Within PBEsol, monoclinic N4 Nb1 O4 Ta3 (Cm, monoclinic) (remark: doubtful: it includes the strain energy of another functional's geometry) is found to have an E_mix (ref. TaNO and NbNO, both C2/m) of 3.936 meV per atom.